Simulation summary

r²SCAN predicts that an O atom (bonded to 1 In, 1 Ga and 2 Zn; to 1 In, 1 Ga and 1 Zn without the defect; 3.48 Å from the defect) at interstitial H (charge -1; as a hydroxyl; nearest metals Zn at 2.7 Å, In at 2.7 Å, Ga at 3.0 Å, Ga at 3.1 Å and In at 3.2 Å) in low-density amorphous InGaZnO₄ (5.24 g/cm³) (remark: such values missed their lab check; a learned potential made the glass; metals trap two of the electrons, and in HSE06 such forms are almost never as stable as charge +1; includes a lasting rearrangement of the glass) has a ¹⁷O quadrupolar coupling constant C_Q of 3.21 MHz and an asymmetry η_Q of the quadrupole coupling tensor of 0.44. ωB97M-V without VV10//ωB97X-D3(BJ) gives gaseous Ag(O2CH) (name: (formato)silver) a permanent electric dipole moment of 4.24 D. RPBE at r2SCAN's lattice predicts that B on Si's site next to B on Si's site in α-quartz SiO2 (space group P3221) (charge -1, C1 symmetry) has a mean B–O distance over 3 neighbors of the defect B with the shorter nearest-O distance of 1.463 Å and a mean B–O distance over 3 neighbors of the defect B with the longer nearest-O distance of 1.465 Å. rev-vdW-DF2 gives Sc7P3 (space group P63mc) (remark: not checked against measurements) a formation energy (from solid Sc and black phosphorus) of -1.01 eV per atom. scalar-relativistic PBE0 gives a pair of neutral K and Br atoms in vacuum (lowest electronic state found, head-on collision, by centre-of-mass energy) (remark: not checked against measurements) an internuclear separation at closest approach for E = 1 eV of 1.971 Å, an internuclear separation at closest approach for E = 3 eV of 1.879 Å, an internuclear separation at closest approach for E = 10 eV of 1.675 Å, an internuclear separation at closest approach for E = 30 eV of 1.387 Å, an internuclear separation at closest approach for E = 100 eV of 1.061 Å and an internuclear separation at closest approach for E = 300 eV of 0.788 Å. RPBE//rev-vdW-DF2 gives Si₂H₆(ads) on CoSi₂(111) (Si-term., 6.3 CH₂CHCH₂/nm² preadsorbed) (1.12 nm² cell) (remark: the same calculation in rev-vdW-DF2 missed its lab check on clean surfaces; the surface itself rearranges; the search may have missed a lower arrangement of the layer) an adsorption energy E_ads (negative = bound) of 0.19 eV and an adsorption energy difference from the bare surface (positive if weaker) of 0.00 eV. r2SCAN+rVV10//rev-vdW-DF2 gives bond scission in adsorbed SiH₂Br yielding SiH₂* + Br* on the Si/Ti-terminated (131) plane of the C54 polymorph of TiSi₂ (Miller indices for a < b < c) (remark: the same calculation in rev-vdW-DF2 missed its lab check) an activation barrier relative to the adsorbed reactant of 0.03 eV. B2GP-PLYP-D3(BJ)//ωB97X-D3(BJ) gives Br-atom loss on electron ionization of gaseous SnBr₄ (products: SnBr₃⁺ + Br + 2 e⁻) (remark: not checked against measurements) a 0 K thermochemical limit for the reaction of 11.15 eV. HSE06 (partly with r2SCAN force constants) + T-matrix and Boltzmann transport predicts that Mg on Al's site in zinc-blende AlP (space group F-43m) (charge -1, no free-carrier scattering) (remark: the same calculation in r2SCAN missed its lab check on dopants that give free carriers; the defect's scattering is probably a little low) has a κ_lat(300 K) at a defect concentration of 1×10¹⁷ cm⁻³ of 105 W/m·K, a κ_ph (T = 300 K, n_def = 1 × 10¹⁸ cm⁻³) of 105 W/m·K, a lattice heat conductivity for 1 × 10¹⁹ defects per cubic centimeter at 300 K of 99.8 W/m·K, a phononic thermal conductivity at 300 K with 1 × 10²⁰ defects per cubic centimeter of 74.9 W/m·K and a κ_ph (T = 300 K, n_def = 1 × 10²¹ cm⁻³) of 36.2 W/m·K. r2SCAN-D4//ωB97X-D3(BJ) predicts that the gas-phase ion-pair formation e⁻ + SeMe2 → SeMe⁻ + CH3⁺ + e⁻ (remark: not checked against measurements) has a 0 K thermochemical limit for the reaction of 10.93 eV. transition-state theory on HSE06-D3(BJ)//r2SCAN+rVV10 predicts that the reaction RuO4 → RuO4* (in which the surface's Si-N bond parts) at a full inhibitor layer of benzotriazole (bound by benzotriazole + NH2* → C6H4N3* + NH3; 3.4 per nm²), less one molecule per cell, on amorphous Si3N4 with 4.3 NH2 and 4.3 NH per nm² (1.16 nm² cell, gas at 10 Pa) (remark: not checked against measurements; from a constrained structure, not a true saddle; its edge-sharing tetrahedra may be unusually reactive; one patch of a glass that a learned potential made; the final products' energy is unknown; the slab has a lower form; with estimated vibrations) has a log₁₀ of the net reaction rate per surface site (s⁻¹) at 150 °C, side reactions ignored of -39.3, a log₁₀ of the net reaction rate per surface site (s⁻¹) at 250 °C, side reactions ignored of -31.6 and a log₁₀ of the net reaction rate per surface site (s⁻¹) at 350 °C, side reactions ignored of -26.4. r2SCAN+rVV10 predicts that a Cl atom (bonded to Ta, and to Ti of the surface; one of 4 alike) of intact adsorbed TaCl5 on bare TiN(100) (coverage 0.86 per nm²) has a Cl-Ta bond distance of 2.43 Å, a chlorine–titanium bond distance to the surface of 2.46 Å and a perpendicular height above the outermost heavy atom of the adsorbate-free substrate of 2.4 Å. r²SCAN predicts that a Ga atom (bonded to 5 O; 2.43 Å from the defect) at an O vacancy holding two H (charge +2; as one H on metal and a hydroxyl; the missing O was bonded to 1 In and 2 Ga; nearest metals Ga at 2.0 Å, In at 2.0 Å, Ga at 2.5 Å, Zn at 3.5 Å and Ga at 3.5 Å) in amorphous multicomponent oxide with In, Ga and Zn cations in a mole ratio of 2:3:1 (remark: not checked against measurements; a learned potential made the glass; without the cell's charged background, about 0.2 eV higher per unit of positive charge; with the core hole its sign may differ) has a Ga 1s binding energy shift in the initial-state approximation, relative to the Ga mean in the pristine film of 0.28 eV and an initial-state Ga 1s core-level binding energy shift relative to the same atom in the defect-free structure of 0.60 eV. LAK on r2SCAN geometries predicts that an O atom (bonded to 2 Ga and 1 Zn; 2.52 Å from the defect) at an O vacancy holding one H (charge +1; as H on metal; the missing O was bonded to 3 Ga; nearest metals Ga at 1.8 Å, Ga at 2.0 Å, Ga at 2.1 Å, Ga at 2.8 Å and Ga at 3.4 Å) in amorphous multicomponent oxide with In, Ga and Zn cations in a mole ratio of 1:4:1 (remark: such values missed their lab check; a learned potential made the glass) has a ¹⁷O quadrupolar coupling constant C_Q of 5.09 MHz. HSE06 gives the Hᵢ-N_O complex in bixbyite In₂O₃ (space group Ia3̄, no. 206) (in its lowest form at each charge) (remark: the pair may not be bound; the supercell may bias an open shell's anisotropy; not checked against measurements) a lowest (most negative or least positive) strain derivative of the formation energy among defect orientations, (001) biaxial tension, charge state +3, Fermi level at the valence band maximum of -224 meV/%, an upper bound over defect orientations of the formation energy change per unit tensile biaxial strain in the (001) plane, charge +3, Fermi level at VBM of -71 meV/%, a strain derivative of the defect formation energy for uniaxial stress along [110] (tensile strain positive), charge state +3, E_F at the VBM, minimum over defect orientations of -96 meV/% and a maximum strain derivative of the defect formation energy over orientations, uniaxial tension along [110], charge state +3, Fermi level at the VBM of -4 meV/%. LAK ΔSCF on r2SCAN geometries gives a Zn atom (neighbours O at 1.97, 2.04 and 2.12 Å; H at 1.58 Å; nearest metal Zn at 2.78 Å; 1.58 Å from the defect) at an O vacancy holding two H (charge 0; as two H on metals; the missing O was bonded to 1 Ga and 3 Zn; nearest metals Ga at 1.9 Å, Zn at 2.0 Å, Zn at 2.0 Å, Zn at 2.3 Å and Ga at 3.4 Å) in amorphous multicomponent oxide with In, Ga and Zn cations in a mole ratio of 1:3:6 (remark: not checked against measurements; a learned potential made the glass) a Zn 2p chemical shift in binding energy, referenced to the average of all Zn sites in the defect-free film of 0.88 eV.